DFT results

| crystal | case | theory | remark | result |
|---|---|---|---|---|
| pair of neutral Al and Te atoms in vacuum | lowest electronic state found, relative to the separate atoms | scalar-relativistic Hartree-Fock | not checked against measurements | interaction energy at a separation of 1.8 Å 3.402 eV; interaction energy at a separation of 2 Å -0.108 eV; interaction energy at a separation of 2.2 Å -1.436 eV |
| pair of neutral Ne and Si atoms in vacuum | lowest electronic state found, relative to the separate atoms | scalar-relativistic r²SCAN | not checked against measurements | interaction energy at a separation of 0.35 Å 941.9 eV; interaction energy at a separation of 0.4 Å 673.8 eV; interaction energy at a separation of 0.45 Å 500.6 eV; interaction energy at a separation of 0.5 Å 385.6 eV; interaction energy at a separation of 0.6 Å 248.9 eV; interaction energy at a separation of 0.7 Å 148.9 eV |
| pair of neutral N and O atoms in vacuum | lowest electronic state found, relative to the separate atoms | scalar-relativistic LDA | not checked against measurements | interaction energy at a separation of 0.05 Å 11573.0 eV; interaction energy at a separation of 0.07 Å 7403.9 eV; interaction energy at a separation of 0.1 Å 4432.5 eV; interaction energy at a separation of 0.125 Å 3116.9 eV; interaction energy at a separation of 0.15 Å 2284.8 eV; interaction energy at a separation of 0.2 Å 1340.5 eV |
| pair of neutral Mn and Ge atoms in vacuum | lowest electronic state found, relative to the separate atoms | scalar-relativistic MP2 | not checked against measurements; less sure, as one determinant describes the pair poorly | interaction energy at a separation of 1.1 Å 62.65 eV; interaction energy at a separation of 1.4 Å 17.26 eV |
| pair of neutral Tl and Bi atoms in vacuum | lowest electronic state found, relative to the separate atoms | scalar-relativistic CCSD(T) | not checked against measurements | interaction energy at a separation of 1 Å 445.6 eV; interaction energy at a separation of 1.1 Å 284.9 eV |
| isolated neutral Kr–Kr diatomic system | lowest electronic state found, relative to the separate atoms | scalar-relativistic LDA | the same calculation in r2SCAN missed its lab check on noble gases' repulsion below 80 eV | interaction energy at a separation of 0.7 Å 654.6 eV; interaction energy at a separation of 0.8 Å 406.5 eV; interaction energy at a separation of 0.9 Å 267.5 eV; interaction energy at a separation of 1 Å 181.9 eV; interaction energy at a separation of 1.1 Å 125.6 eV; interaction energy at a separation of 1.2 Å 87.60 eV |
| an isolated pair of neutral Cs and Ir atoms | lowest electronic state found, relative to the separate atoms | scalar-relativistic LDA | not checked against measurements | interaction energy at a separation of 0.4 Å 8869.8 eV; interaction energy at a separation of 0.45 Å 6174.9 eV; interaction energy at a separation of 0.5 Å 4453.7 eV; interaction energy at a separation of 0.6 Å 2473.8 eV; interaction energy at a separation of 0.7 Å 1424.3 eV; interaction energy at a separation of 0.8 Å 849.9 eV |
| pair of neutral Sc and Ta atoms in vacuum | lowest electronic state found, relative to the separate atoms | scalar-relativistic PBE0 | not checked against measurements; lacks spin-orbit coupling, which matters here | interaction energy at a separation of 1.6 Å 5.624 eV; interaction energy at a separation of 1.8 Å 0.548 eV; interaction energy at a separation of 2 Å -1.177 eV; interaction energy at a separation of 2.2 Å -1.502 eV |
| pair of neutral Be and Ar atoms in vacuum | lowest electronic state found, relative to the separate atoms | scalar-relativistic CCSD(T) | not checked against measurements | interaction energy at a separation of 0.7 Å 98.71 eV; interaction energy at a separation of 0.8 Å 67.10 eV; interaction energy at a separation of 0.9 Å 44.86 eV; interaction energy at a separation of 1 Å 29.59 eV; interaction energy at a separation of 1.1 Å 19.47 eV; interaction energy at a separation of 1.2 Å 12.92 eV |
| pair of neutral Y and Mo atoms in vacuum | lowest electronic state found, relative to the separate atoms | scalar-relativistic PBE0 | not checked against measurements | interaction energy at a separation of 2.2 Å -1.326 eV |
| an isolated pair of neutral Fe and Hf atoms | lowest electronic state found, relative to the separate atoms | scalar-relativistic r²SCAN | not checked against measurements | interaction energy at a separation of 0.7 Å 661.7 eV; interaction energy at a separation of 0.8 Å 363.5 eV; interaction energy at a separation of 0.9 Å 204.5 eV |
| an isolated pair of neutral Sn and Cs atoms | lowest electronic state found, relative to the separate atoms | scalar-relativistic MP2 | not checked against measurements | interaction energy at a separation of 1.6 Å 34.82 eV; interaction energy at a separation of 1.8 Å 17.51 eV; interaction energy at a separation of 2 Å 8.693 eV; interaction energy at a separation of 2.2 Å 4.189 eV; interaction energy at a separation of 2.4 Å 1.878 eV; interaction energy at a separation of 2.6 Å 0.494 eV |
| pair of neutral K and Hg atoms in vacuum | lowest electronic state found, relative to the separate atoms | scalar-relativistic MP2 | not checked against measurements | interaction energy at a separation of 0.4 Å 4078.4 eV; interaction energy at a separation of 0.45 Å 2891.0 eV; interaction energy at a separation of 0.6 Å 1193.3 eV; interaction energy at a separation of 0.7 Å 702.4 eV; interaction energy at a separation of 0.8 Å 421.9 eV; interaction energy at a separation of 0.9 Å 262.5 eV |
| pair of neutral H and Co atoms in vacuum | lowest electronic state found, relative to the separate atoms | scalar-relativistic ωB97M-V | not checked against measurements | interaction energy at a separation of 0.05 Å 5399.3 eV; interaction energy at a separation of 0.07 Å 3413.2 eV; interaction energy at a separation of 0.1 Å 2018.6 eV; interaction energy at a separation of 0.125 Å 1423.3 eV; interaction energy at a separation of 0.15 Å 1054.5 eV; interaction energy at a separation of 0.2 Å 628.5 eV |
| pair of neutral Nb and Sb atoms in vacuum | lowest electronic state found, relative to the separate atoms | scalar-relativistic PBE0 | not checked against measurements | interaction energy at a separation of 2.4 Å -2.297 eV |
| pair of neutral Ag and Ta atoms in vacuum | lowest electronic state found, relative to the separate atoms | scalar-relativistic CCSD(T) | not checked against measurements; lacks spin-orbit coupling, which matters here | interaction energy at a separation of 1.1 Å 151.4 eV; interaction energy at a separation of 1.2 Å 95.96 eV; interaction energy at a separation of 1.3 Å 61.17 eV; interaction energy at a separation of 1.4 Å 39.15 eV; interaction energy at a separation of 1.5 Å 25.11 eV; interaction energy at a separation of 1.6 Å 16.11 eV |